Si(111)-2×2 with adatoms plus rest atoms, clean, C atom (bonded to H and 2 C, and to Si of the surface) of intact adsorbed pyridine, adsorption density 0.65 nm⁻²
functional: HSE06 ΔSCF on r2SCAN+rVV10 geometries
remark: the real surface's full reconstruction is left out
BE(C 1s) relative to E_vac of the surface prior to adsorption (single-line experimental calibration): 289.11 eV

beta-Ga2O3 (C2/m), S on O's site next to interstitial O, in its lowest form at each charge
functional: r2SCAN
remark: the pair may not be bound; not checked against measurements
relaxation volume in charge state -2 with the Fermi level at the valence band maximum: 31.7 Å^3
charge-state -2 relaxation volume, Fermi level pinned to the conduction band edge: 17.2 Å^3
linear strain dependence of the formation energy under in-plane biaxial tension on (001), defect charge -2, Fermi level pinned at the valence band edge: -464 meV/%
dE_f/dε (uniaxial stress ∥ [100], tensile ε > 0, q = -2, EF = E_VBM): -96 meV/%

cell of 16 MgO formula units in the NaCl structure with 8 Be substituting for Mg, single stress-free SQS cell, P1, axes apc ≤ bpc ≤ cpc
functional: PBEsol
remark: the same calculation in r2SCAN+rVV10 missed its lab check; the rock-salt cell is probably only metastable; the rock-salt cell is far from its ideal form
frequency of the soft mode polarized along a: 120 cm⁻¹
b-axis soft-mode frequency: 216 cm⁻¹
frequency of the soft mode polarized along c: 179 cm⁻¹
Δε_soft/ε_ion along b: 0.06

intermediate of the gas-phase ligand exchange Ru(Me-amd)2(CO)2 + AlCl3 → Ru(Me-amd)Cl(CO)2 + Al(Me-amd)Cl2, singlet, with both the old and the new bonds; Me-amd: N,N'-dimethylacetamidinate
functional: ωB97X-D3(BJ)
Al–N distance (bond formed in the reaction): 1.87 Å
Mayer bond index of the Al-N bond that the reaction creates: 0.84

aqueous-phase Si–N bond cleavage by H2O, assisted by H₃PO₄, at the Si(NH₂)₂-NH linkage of the ring Si(NH₂)₂NH(SiH₂NH)₃ (cluster model of silicon nitride), explicit solvation by 3 further H2O, 1 mol dm⁻³ etchant, by an associative mechanism
functional: r2SCAN-D4/SMD//B3LYP-D4
remark: this method missed its lab check
ΔG of the seventh saddle point relative to separated reactants, transfer of H, 25 °C: -31.4 kJ/mol
free energy of the seventh intermediate, an adduct, with respect to the isolated reactants at 25 °C: -31.0 kJ/mol
Gibbs energy of the eighth transition state relative to the separated reactants (Si-N breaks, 25 °C): -14.5 kJ/mol
relative Gibbs energy of the post-reaction complex (25 °C, separated reactants as zero): -91.9 kJ/mol

polar Pca2₁ phase of HfO₂ with 6.25 cat.% Ca and 12.5 cat.% Nb, 0 GPa, one Hf₂₆Nb₄Ca₂O₆₄ quasirandom supercell, spatially uniform +P to −P switching, tetragonal pathway
functional: r2SCAN+rVV10
remark: the tetragonal structure is distorted
volume per cation at the transition state: 33.44 Å^3
calculated band gap (at the transition state): 3.46 eV

Rh interstitial in a-Al₂SiO₅, +3 charge state, Fermi level at the middle of the gap, averaged over supercells using the most stable site in each
functional: r2SCAN
remark: not checked against measurements; a learned potential made the glass
incorporation energy with respect to bulk Rh: 6.05 eV
solution energy relative to a free Rh atom: 0.64 eV

RuF₅* + AlCl₂* → RuF₄* + AlCl₂F* step on the (110) surface of RuAl with mixed Al/Ru termination
functional: rev-vdW-DF2
ruthenium-fluorine distance in the activated complex (bond being broken): 2.14 Å
F-Al bond length in the transition state (forming bond): 3.42 Å
magnitude of the imaginary frequency at the transition state in the rigid-slab approximation: 85 cm⁻¹
transition-state net Bader charge of the adsorbate: -1.54 e
change in forward activation energy on including zero-point energy: 0.00 eV

amorphous oxide with a metal composition of In:Ga:Zn = 1:1:2, O atom (bonded to 1 In and 1 Ga; to 2 In and 1 Ga without the defect; 1.67 Å from the defect) at interstitial H (charge -1; as a hydroxyl; nearest metals Ga at 2.3 Å, Zn at 2.4 Å, In at 3.0 Å, Ga at 3.1 Å and In at 3.1 Å)
functional: HSE06 on r2SCAN geometries
remark: such values missed their lab check; a learned potential made the glass; it may ionize in a larger cell; metals trap two of the electrons, and in HSE06 such forms are almost never as stable as charge +1
¹⁷O QCC (C_Q): 4.65 MHz

Al(N(CH3)2)2 adsorbed on Al/Rh-terminated RhAl(110) precovered with 11.9 Al per nm², cell cross-section 1.01 nm^2
functional: r2SCAN+rVV10//rev-vdW-DF2
remark: the same calculation in rev-vdW-DF2 missed its lab check on clean surfaces
formation energy relative to Al(s), CH₄(g), NH₃(g) and H₂(g): 1.65 eV
adsorption energy relative to that on the clean surface (positive = destabilized): 0.40 eV

isolated Bi adatom at a close-packed step edge of Rh(100)
functional: transition-state theory on RPBE with PBEsol's prefactor
remark: the same calculation in r2SCAN+rVV10 missed its lab check on barriers; the prefactor is assumed, and may be tenfold off
exchange rate per path for step descent at 25 °C: 9.4e-12 s⁻¹
exchange rate per path for step descent at 100 °C: 4.5e-07 s⁻¹
exchange rate per path for step descent at 250 °C: 0.098 s⁻¹
exchange rate per path for step descent at 400 °C: 89 s⁻¹

C₂H₅(ad) on a Mo(110) slab preloaded with 2.3 acac ligands per nm², 1.75 nm² cell, acac: acetylacetonate
functional: r2SCAN+rVV10//rev-vdW-DF2
remark: the same calculation in rev-vdW-DF2 missed its lab check on clean surfaces; the layer has a lower arrangement that the search missed; the clean surface's cell may differ in width
adsorption energy relative to that on the clean surface (positive = destabilized): 0.17 eV

Fe interstitial close to the Si(001)/Si₄O₅N₂ interface, 0.2 Å into the Si from interface 2, bonded to 1 N + 4 Si at charge +2, bonded to 1 N + 5 Si at charge -1
functional: HSE06
remark: one site in one model; one charge is only metastable; includes a wider rearrangement of the stack; not converged with the cell's size; includes rebonding
defect level for the vertical transition from charge +2 to +1, measured from the silicon valence band edge: 0.66 eV
lattice relaxation energy following the vertical +2 → +1 transition: 1.69 eV
ΔQ (+2/+1): 20.2 amu^½ Å

WSi₂ (No. 139), Ga-for-Si substitution (Ga_Si)
functional: r2SCAN
net Bader charge of gallium: 0.15 e
local magnetic moment on Ga: 0 μB
defect relaxation volume: 2.4 Å^3
minimum Ga-Si distance: 2.58 Å
minimum Ga-W distance: 2.63 Å

Ni(acac)2 adsorbed on Al-terminated NiAl(100), acac: acetylacetonate
functional: rev-vdW-DF2
remark: this method missed its lab check
surface binding energy of the adsorbate, Eb (negative if bound): -6.69 eV
formation energy relative to Ni(s), CH₄(g), H₂O(g) and H₂(g): 4.46 eV

bixbyite In2O3 (Ia-3), Mn on In's site, on the In site with 6 O neighbours at a mean 2.18 Å, net spin 3 μB at charge +1 and 4 μB at charge 0, in a metastable form at charge 0
functional: r2SCAN + one-dimensional multiphonon theory with HSE06 coupling
remark: one charge would lose its carrier to a band; the host also self-traps holes; such values missed their lab check badly, and real capture can be far faster
hole capture cross-section σp at 300 K via direct multiphonon emission, defect charge q = 0 before capture: 3.4e-17 cm²